Calculated properties

When Sn<sub>2</sub>Ga<sub>2</sub>Y<sub>3</sub> in C2/m is calculated with DFT-HSE06, the formation energy is -0.79 eV/atom.
When Au<sub>2</sub>Sr<sub>2</sub>PAs in P-6m2 is calculated with MACE-MPA-0 (machine-learned potential), the formation energy is -0.92 eV/atom.
We ran DFT-PBEsol on SnCoTi in Pnma and found that its formation energy is -0.40 eV/atom.
We ran DFT-HSE06 on YAlSi2 in P-3m1 (remark: doubtful: it includes the strain energy of another functional's geometry) and found that its formation energy is -0.49 eV/atom.
When InPd<sub>6</sub>Sb in I4/mmm is calculated with optB86b-vdW (remark: doubtful: it includes the strain energy of another functional's geometry), the formation energy is -0.29 eV/atom.
We ran DFT-r2SCAN on Sc<sub>4</sub>Y<sub>2</sub>AsS<sub>5</sub> in P1 and found that its formation energy is -2.10 eV/atom.
When In<sub>4</sub>ZnCa in Cmcm is calculated with DFT-r2SCAN, the formation energy is -0.27 eV/atom.
When SnZnCa in F-43m is calculated with vdW-DF-cx (remark: doubtful: it includes the strain energy of another functional's geometry), the formation energy is -0.50 eV/atom.
We ran DFT-r2SCAN on Mg<sub>2</sub>BeSeS<sub>2</sub> in Cm and found that its formation energy is -1.36 eV/atom.
When SrGa2Al in Pnma is calculated with PET-OMat-S (machine-learned potential), the formation energy is -0.39 eV/atom.
We ran r²SCAN+D3(BJ) on Ta<sub>4</sub>PtSnS<sub>12</sub> in P-1 and found that its formation energy is -0.98 eV/atom.
We ran DFT-r2SCAN on Hf6Co4SiGe5 in Cm and found that its formation energy is -0.67 eV/atom.
We ran DFT-PBEsol on Pd3AuBi2Sb6 in R-3 and found that its formation energy is -0.26 eV/atom.
We ran DFT-r2SCAN on CrInBF<sub>6</sub> in P1 and found that its formation energy is -2.63 eV/atom.
We ran r²SCAN+rVV10 on Al<sub>2</sub>AuAg<sub>7</sub>Sb in Cm (remark: doubtful: it includes the strain energy of another functional's geometry) and found that its formation energy is -0.03 eV/atom.
We ran PET-OMat-S (machine-learned potential) on Pd<sub>2</sub>BaGe in P6<sub>3</sub>/mmc and found that its formation energy is -0.65 eV/atom.